Computed values

Within DFT-PBE, CsGeI3 in P4/mbm is found to have a crystal density of 4.497 g/cm³, a mean nearest-neighbour distance of 3.222 Å, a cell length a of 8.456 Å, a length of lattice vector c of 6.055 Å and an average bond length from Ge to its 6 closest atoms of 3.009 Å.